ScCuGeS$_{4}$ (#82) by r²SCAN → heat of formation -0.96 eV/atom
CsSnCl2Br (Cm) by SOGGA → effective mass of electrons 0.23 m_0
CoRh$_{2}$Mo$_{3}$ (#187) by HSE → calculated bandgap 0.00 eV
Al$_{5}$Ti$_{3}$ (#47) by AM05 → calculated bandgap 0.00 eV